Within PBE+D3(BJ), Ge₂Si₂C (R3m, #160) is found to have a near-Fermi-level density of states (DOS, window half-width ≈ 0.4 eV) of 0.138 states/eV per atom. Within PBEsol, Zn substituting for Al (next to 6 Al and 6 Ti) in TiAl2 (I41/amd) (1 in 16) is found to have a near-Fermi-level density of states (DOS, window half-width ≈ 0.4 eV) of 0.439 states/eV per atom. Within PBE, hafnium zirconium tungsten nitride (HfZrWN₃) (C2, #5) is found to have a near-Fermi-level density of states (DOS, window half-width ≈ 0.4 eV) of 0.303 states/eV per atom. Within WC, the V_Co⁰ defect in scandium cobalt telluride (ScCoTe) (P4̄3m, #215) (24-atom simulation cell) (remark: doubtful: the average over energy may be far from the value at the Fermi level itself, and can even change the other way) is found to have a near-Fermi-level density of states (DOS, window half-width ≈ 0.4 eV) of 0.566 states/eV per atom. Within r2SCAN, F substituting for N (next to 3 Nb and 3 Ta) in TaNb2N3 (P21/m) (16.7% F) is found to have a near-Fermi-level density of states (DOS, window half-width ≈ 0.4 eV) of 0.347 states/eV per atom. Within PBE, the Sn_Ti defect (site 1 of 4) in Ti₂CN (Cmmm, #65) (doped with 6.25% tin) is found to have a near-Fermi-level density of states (DOS, window half-width ≈ 0.4 eV) of 0.307 states/eV per atom. Within PBEsol, a neutral N vacancy in ZrN (P63/mmc) (under +1.5% of biaxial strain in the (0001) plane, 36-atom cell) is found to have a near-Fermi-level density of states (DOS, window half-width ≈ 0.4 eV) of 0.281 states/eV per atom. A sheet of molybdenum rhenium sulfide (MoReS₄) was studied in PBE, where its near-Fermi-level density of states (DOS, window half-width ≈ 0.4 eV) equals 0.399 states/eV per atom. The Hf_W defect in tungsten titanium silicide (WTiSi₂) (P6̄m2, #187) (1 out of 9) was studied in r2SCAN, where its near-Fermi-level density of states (DOS, window half-width ≈ 0.4 eV) equals 0.479 states/eV per atom. SnSi7 (P3m1) was studied in PBE, where its near-Fermi-level density of states (DOS, window half-width ≈ 0.4 eV) equals 0.081 states/eV per atom. The Hᵢ⁰ defect in alpha-Zr (36-atom simulation cell) was studied in PBE, where its near-Fermi-level density of states (DOS, window half-width ≈ 0.4 eV) equals 1.122 states/eV per atom. Within rSCAN, tantalum vanadium boride (TaVB₄) (Immm, #71) is found to have a near-Fermi-level density of states (DOS, window half-width ≈ 0.4 eV) of 0.368 states/eV per atom. Within PBEsol, the Ti-Ag compound Ti₂Ag (I4/mmm, #139) is found to have a near-Fermi-level density of states (DOS, window half-width ≈ 0.4 eV) of 0.774 states/eV per atom. The Ti_Nb defect in Nb₂CN (R3̄m, #166) (doped with 25% titanium) was studied in AM05, where its near-Fermi-level density of states (DOS, window half-width ≈ 0.4 eV) equals 0.350 states/eV per atom. The (112̄0) surface plane of α-NiS (P6₃/mmc, #194) (8.5-Å-thick slab) was studied in WC, where its near-Fermi-level density of states (DOS, window half-width ≈ 0.4 eV) equals 0.772 states/eV per atom. Within GFN1-xTB (tight binding), titanium sulfide (TiS) (P6̄m2, #187) is found to have a near-Fermi-level density of states (DOS, window half-width ≈ 0.4 eV) of 2.367 states/eV per atom. The Ge_Si defect (9-fold site) in tantalum silicide (Ta₅Si₃) (Fmmm, #69) (1 out of 12) was studied in PBEsol, where its near-Fermi-level density of states (DOS, window half-width ≈ 0.4 eV) equals 0.349 states/eV per atom. Within LDA, the V_N⁰ defect (next to 2 Mo and 4 Ti) in titanium molybdenum nitride (Ti₄MoN₅) (C2/m, #12) (30-atom simulation cell) is found to have a near-Fermi-level density of states (DOS, window half-width ≈ 0.4 eV) of 0.404 states/eV per atom. Within r²SCAN+rVV10, NbWS4 (P-6m2) (remark: doubtful) is found to have a near-Fermi-level density of states (DOS, window half-width ≈ 0.4 eV) of 0.347 states/eV per atom. Within r2SCAN, the V_Ge⁰ defect in MoGeSi (I4mm, #107) (27-atom simulation cell) is found to have a near-Fermi-level density of states (DOS, window half-width ≈ 0.4 eV) of 0.383 states/eV per atom. Within r2SCAN, the Mo_Nb defect (site 2 of 3) in tantalum niobium carbide (TaNbC₂) (P1, #1) (1 out of 6) is found to have a near-Fermi-level density of states (DOS, window half-width ≈ 0.4 eV) of 0.319 states/eV per atom. Within r2SCAN, cobalt nickel silicide (Co₂NiSi₆) (I4/mmm, #139) is found to have a near-Fermi-level density of states (DOS, window half-width ≈ 0.4 eV) of 0.221 states/eV per atom. Within PBEsol, Sn₃SiGe₂ (Imm2, #44) is found to have a near-Fermi-level density of states (DOS, window half-width ≈ 0.4 eV) of 0.126 states/eV per atom and an excess enthalpy over a mechanical mixture of I4̄m2 SnGe and I4̄m2 SnSi of 7.882 meV per atom. The Zr_Hf defect in Hf₂CSn MAX phase (doped with 25% zirconium) was studied in MS2, where its near-Fermi-level density of states (DOS, window half-width ≈ 0.4 eV) equals 0.349 states/eV per atom. Within LDA, Hf3Zr2C5 (R-3m) is found to have a near-Fermi-level density of states (DOS, window half-width ≈ 0.4 eV) of 0.157 states/eV per atom. The V_Ni⁰ defect (site 2 of 2) in delta-Ni₃Nb (32-atom simulation cell) was studied in PBEsol, where its near-Fermi-level density of states (DOS, window half-width ≈ 0.4 eV) equals 0.688 states/eV per atom. Ge substituting for Si (next to 2 Si and 4 Ti) in Ti3WSi8 (C2) (1 in 24) was studied in PBE, where its near-Fermi-level density of states (DOS, window half-width ≈ 0.4 eV) equals 0.404 states/eV per atom. Within r2SCAN, a neutral N vacancy (next to 6 Ti) in Ti2VCN2 (P3m1) (24-atom cell) is found to have a near-Fermi-level density of states (DOS, window half-width ≈ 0.4 eV) of 0.463 states/eV per atom. Within optB88-vdW, Zr₂As₃Se (P4mm, #99) is found to have a near-Fermi-level density of states (DOS, window half-width ≈ 0.4 eV) of 0.245 states/eV per atom. nickel copper antimonide (NiCuSb₂) (P3̄m1, #164) was studied in LDA, where its near-Fermi-level density of states (DOS, window half-width ≈ 0.4 eV) equals 0.393 states/eV per atom. Within r2SCAN, bcc Ta is found to have a near-Fermi-level density of states (DOS, window half-width ≈ 0.4 eV) of 1.222 states/eV per atom. Within BLYP, mercury chromium sulfide (HgCr₂S₄) (I4₁/amd, #141) (remark: doubtful) is found to have a near-Fermi-level density of states (DOS, window half-width ≈ 0.4 eV) of 0.060 states/eV per atom and an electron spin polarization in an energy window around E_F of 32.29 %.